{"compound": "GaCu₂Mn", "space_group": "Fm-3m, No. 225", "system": "(110)-oriented surface, 6.2 Å slab", "method": "hybrid DFT (HSE06)", "calculated band gap [eV]": 0.00}
{"compound": "Ga₄ZnMg₃", "space_group": "Immm, No. 71", "system": "(100)-oriented surface, 7.5 Å slab", "method": "DFT (PBEsol)", "E_surf [J m⁻²]": 0.70}
{"compound": "NbW3Si8", "space_group": "P4/mmm", "system": "As substituting for Si (site 4 of 4), 1 in 32", "method": "hybrid DFT (HSE06)", "DOS within ~0.4 eV of E_F [states/eV per atom]": 0.150}
{"compound": "CrMgO₄", "space_group": "C2/m, No. 12", "system": "P incorporated on the O sublattice (site 3 of 5), substitution level 1/32", "method": "hybrid DFT (HSE06)", "substitution energy E_sub [eV]": 2.11}
{"compound": "FeNi2S4", "space_group": "I41/amd", "method": "DFT (PBEsol)", "a-axis length [Å]": 6.533, "lattice constant c [Å]": 9.234}
{"compound": "ScNi2B", "space_group": "P3212", "system": "Fe substituting for Ni, 1 in 18", "method": "DFT (r2SCAN)", "substitution energy E_sub [eV]": 1.28}
{"compound": "AlScN₂", "space_group": "P3m1, No. 156", "system": "(11-20)-oriented surface, 6.6 Å slab", "method": "DFT (PBEsol)", "electron affinity χ [eV]": 2.21}
{"compound": "Al₅Ni₂Co₂Ru", "space_group": "Cm, No. 8", "method": "DFT (r2SCAN)", "atomic volume [Å^3/atom]": 12.0}
{"compound": "SrCa4Mg", "system": "(110) film, about 8 Å thick (on the ordered crystal's own axes), with La for the outermost Ca", "method": "AM05", "workfunction [eV]": 1.87}
{"compound": "TlNa₄I₅", "space_group": "Immm, No. 71", "system": "(010)-oriented surface, 9.9 Å slab", "method": "hybrid DFT (HSE06)", "ionisation energy [eV]": 6.12}
{"compound": "Ag₄Sr", "space_group": "I4/mmm, No. 139", "system": "(100)-oriented surface, 8.6 Å slab", "method": "HISS+SOC", "remark": "doubtful", "DOS within ~0.2 eV of E_F [states/eV per atom]": 0.327}
{"compound": "orthorhombic ZnCu₂GeS₄", "system": "Co incorporated on the Cu sublattice, Co doping level: 12.5%", "method": "AM05", "calculated electronic gap between occupied and empty levels [eV]": 0.182}